At the PBEsol (partly with r²SCAN force constants) + T-matrix and Boltzmann transport level, Re on C's site in 3C-SiC (space group F-43m) (charge +1, 2 unpaired electrons, Re relaxed off the site, no free-carrier scattering) (remark: the same calculation in r2SCAN missed its lab check on dopants that give free carriers; the defect's scattering is probably a little low; leaves out scattering by the defect's spin or reorientation; from a small supercell, whose images affect the defect strongly) shows a lattice thermal conductivity at 300 K for a defect concentration of 1 × 10¹⁷ cm⁻³ of 476 W/m·K, a lattice thermal conductivity (LTC) with 1 × 10^18 defects/cm^3 at T = 300 K of 437 W/m·K, a lattice heat conductivity for 1 × 10¹⁹ defects per cubic centimeter at 300 K of 311 W/m·K and a lattice heat conductivity for 1 × 10²⁰ defects per cubic centimetre at 300 K of 122 W/m·K.